Relaxed structures from a DFT study of MeCp adsorbed on Si-terminated HfSi(210) (axes b < c < a)

They can include metastable forms and reference structures, such as a clean host or a free molecule. Learned potentials proposed many of the starting structures, and made any amorphous part.

A slab (C6H7Hf24Si24), relaxed in rev-vdW-DF2 with the first 20 atoms held:
61
Lattice="11.48 0 0 -4.7718 9.3161 0 0 0 22.5" pbc="T T F"
Si 0.788 1.233 6
Si 4.815 4.577 6
Si -1.598 5.891 6
Si 2.429 9.235 6
Hf 9.566 1.217 6.156
Hf 3.223 2.393 6.156
Hf 7.18 5.875 6.156
Hf 0.837 7.051 6.156
Hf 6.514 2.595 6.669
Hf 0.172 3.771 6.669
Hf 4.129 7.253 6.669
Hf -2.214 8.428 6.669
Si 4.923 0.411 6.825
Si 8.95 3.754 6.825
Si 2.537 5.069 6.825
Si 6.564 8.412 6.825
Si 2.329 3.303 8.543
Si 7.395 4.618 8.543
Si -0.057 7.961 8.543
Si 5.009 9.276 8.543
Hf 2.303 9.27 8.735
Hf 0.745 1.11 8.753
Hf 4.695 4.595 8.778
Hf -1.646 5.774 8.757
Hf 4.029 1.339 9.209
Hf 9.185 2.482 9.224
Hf 1.645 6.007 9.233
Si 0.08 3.767 9.34
Hf 6.795 7.142 9.26
Si -2.311 8.413 9.346
Si 4.076 7.184 9.353
Si 6.48 2.498 9.485
Hf 2.256 3.349 11.169
Hf 7.374 4.556 11.198
Hf -0.148 8.001 11.175
Hf 5.008 9.192 11.184
Si 2.562 7.991 11.284
Si -0.135 2.095 11.355
Si 4.983 3.321 11.398
Si -2.527 6.744 11.373
Hf 1.577 0.089 11.611
Hf -0.78 4.758 11.612
Hf 4.364 5.903 11.614
Si 9.066 2.601 11.948
Si 3.922 1.224 11.957
Si 1.623 5.878 12.054
Si 6.653 7.204 12.077
Hf 6.739 1.178 12.221
H 3.322 8.392 14.239
C 6.061 0.015 14.313
H 0.623 8.472 14.266
C 2.709 9.287 14.314
H 7.767 4.132 14.436
C 7.959 1.298 14.474
C 5.674 1.377 14.473
H 5.987 4.159 14.526
H 9.002 1.588 14.567
H 4.657 1.746 14.583
C 6.845 2.181 14.571
C 6.889 3.643 14.888
H 6.95 3.799 15.978

A slab (C6H7Hf24Si24), relaxed in rev-vdW-DF2 with the first 20 atoms held:
61
Lattice="11.48 0 0 -4.7718 9.3161 0 0 0 22.5" pbc="T T F"
Si 0.788 1.233 6
Si 4.815 4.577 6
Si -1.598 5.891 6
Si 2.429 9.235 6
Hf 9.566 1.217 6.156
Hf 3.223 2.393 6.156
Hf 7.18 5.875 6.156
Hf 0.837 7.051 6.156
Hf 6.514 2.595 6.669
Hf 0.172 3.771 6.669
Hf 4.129 7.253 6.669
Hf -2.214 8.428 6.669
Si 4.923 0.411 6.825
Si 8.95 3.754 6.825
Si 2.537 5.069 6.825
Si 6.564 8.412 6.825
Si 2.329 3.303 8.543
Si 7.395 4.618 8.543
Si -0.057 7.961 8.543
Si 5.009 9.276 8.543
Hf 4.688 4.611 8.736
Hf 0.74 1.115 8.755
Hf -1.64 5.768 8.754
Hf 2.31 9.253 8.777
Hf 4.031 1.35 9.232
Hf 1.644 5.996 9.213
Hf 6.8 7.141 9.219
Hf 9.179 2.484 9.261
Si 0.074 3.754 9.345
Si -2.305 8.424 9.339
Si 6.46 2.527 9.357
Si 4.094 7.154 9.486
Hf 2.233 3.337 11.17
Hf 7.385 4.539 11.194
Hf -0.129 8.002 11.17
Hf 4.987 9.215 11.193
Si 4.943 3.335 11.293
Si -0.145 2.085 11.37
Si -2.523 6.753 11.353
Si 2.596 7.976 11.393
Hf 1.604 0.101 11.609
Hf 6.749 1.245 11.619
Hf -0.809 4.748 11.61
Si 6.682 7.263 11.943
Si 4.008 1.209 12.046
Si 1.545 5.877 11.973
Si 9.038 2.547 12.08
Hf 4.349 5.837 12.244
H 4.131 3.359 14.235
C 4.283 4.432 14.316
H 6.518 4.636 14.255
C 5.537 5.106 14.31
C 3.269 5.406 14.508
C 5.279 6.494 14.505
H 2.184 8.027 14.527
H 2.208 5.203 14.618
C 3.878 6.691 14.624
H 6.027 7.274 14.616
H 3.762 8.847 14.638
C 3.187 7.971 14.976
H 3.068 8.049 16.069

A slab (C6H7Hf24Si24), relaxed in rev-vdW-DF2 with the first 20 atoms held:
61
Lattice="11.48 0 0 -4.7718 9.3161 0 0 0 22.5" pbc="T T F"
Si 0.788 1.233 6
Si 4.815 4.577 6
Si -1.598 5.891 6
Si 2.429 9.235 6
Hf 9.566 1.217 6.156
Hf 3.223 2.393 6.156
Hf 7.18 5.875 6.156
Hf 0.837 7.051 6.156
Hf 6.514 2.595 6.669
Hf 0.172 3.771 6.669
Hf 4.129 7.253 6.669
Hf -2.214 8.428 6.669
Si 4.923 0.411 6.825
Si 8.95 3.754 6.825
Si 2.537 5.069 6.825
Si 6.564 8.412 6.825
Si 2.329 3.303 8.543
Si 7.395 4.618 8.543
Si -0.057 7.961 8.543
Si 5.009 9.276 8.543
Hf 2.303 9.27 8.735
Hf 0.745 1.11 8.753
Hf 4.696 4.595 8.778
Hf -1.646 5.774 8.757
Hf 4.029 1.339 9.209
Hf 9.185 2.482 9.224
Hf 1.646 6.007 9.233
Si 0.08 3.767 9.34
Hf 6.795 7.142 9.26
Si -2.311 8.413 9.346
Si 4.076 7.184 9.353
Si 6.48 2.498 9.485
Hf 2.257 3.35 11.169
Hf 7.375 4.556 11.199
Hf -0.148 8.002 11.176
Hf 5.01 9.192 11.183
Si 2.563 7.992 11.286
Si -0.134 2.095 11.354
Si 4.983 3.321 11.398
Si -2.526 6.744 11.373
Hf 1.577 0.089 11.611
Hf -0.779 4.758 11.612
Hf 4.365 5.903 11.615
Si 9.068 2.599 11.948
Si 3.922 1.226 11.957
Si 1.623 5.879 12.055
Si 6.654 7.204 12.077
Hf 6.739 1.179 12.221
H 3.212 8.327 14.242
C 6.008 0.058 14.321
H 0.524 8.553 14.278
C 2.65 9.254 14.318
C 7.972 1.237 14.47
C 5.694 1.441 14.473
H 7.954 4.068 14.474
H 6.178 4.21 14.493
H 9.03 1.469 14.558
H 4.698 1.865 14.579
C 6.908 2.18 14.568
C 7.03 3.636 14.889
H 7.056 3.788 15.982

A slab (C6H7Hf24Si24), relaxed in rev-vdW-DF2 with the first 20 atoms held:
61
Lattice="11.48 0 0 -4.7718 9.3161 0 0 0 22.5" pbc="T T F"
Si 0.788 1.233 6
Si 4.815 4.577 6
Si -1.598 5.891 6
Si 2.429 9.235 6
Hf 9.566 1.217 6.156
Hf 3.223 2.393 6.156
Hf 7.18 5.875 6.156
Hf 0.837 7.051 6.156
Hf 6.514 2.595 6.669
Hf 0.172 3.771 6.669
Hf 4.129 7.253 6.669
Hf -2.214 8.428 6.669
Si 4.923 0.411 6.825
Si 8.95 3.754 6.825
Si 2.537 5.069 6.825
Si 6.564 8.412 6.825
Si 2.329 3.303 8.543
Si 7.395 4.618 8.543
Si -0.057 7.961 8.543
Si 5.009 9.276 8.543
Hf 2.304 9.27 8.736
Hf 0.746 1.11 8.751
Hf 4.696 4.595 8.779
Hf -1.646 5.774 8.757
Hf 4.028 1.34 9.206
Hf 9.185 2.483 9.222
Hf 1.645 6.008 9.234
Si 0.079 3.768 9.34
Hf 6.795 7.141 9.26
Si -2.31 8.413 9.344
Si 4.076 7.185 9.357
Si 6.48 2.497 9.488
Hf 2.258 3.351 11.167
Hf 7.376 4.558 11.195
Hf -0.148 8.003 11.175
Hf 5.01 9.197 11.189
Si -0.137 2.098 11.342
Si 2.564 7.993 11.296
Si 4.985 3.321 11.4
Si -2.525 6.746 11.371
Hf 1.578 0.093 11.605
Hf -0.781 4.76 11.611
Hf 4.368 5.904 11.62
Si 3.922 1.228 11.954
Si 9.061 2.598 11.951
Si 1.622 5.878 12.054
Si 6.659 7.204 12.078
Hf 6.738 1.173 12.241
H 9.962 0.064 14.256
H 2.726 8.085 14.298
H 0.16 8.886 14.323
C 5.803 0.22 14.361
C 2.383 9.115 14.354
C 7.994 0.936 14.504
C 5.791 1.64 14.484
H 9.969 1.824 14.537
H 4.911 2.275 14.55
C 7.142 2.08 14.559
H 7.47 3.107 14.698
C 9.46 0.885 14.797
H 9.615 0.703 15.874
